compound; symmetry; method; result
NbTiHfN3; P3m1, No. 156; optB88-vdW; D(E) averaged from about 0.2 eV below to about 0.2 eV above E_F 0.410 states/eV per atom
Co3Pt3Ni2; Pmm2; PBEsol; "D(E) averaged from about 0.2 eV below to about 0.2 eV above E_F 1.185 states/eV per atom; DOS spin polarization near E_F -61.75 %; largest local spin magnetic moment μ_spin 1.786 μ_B"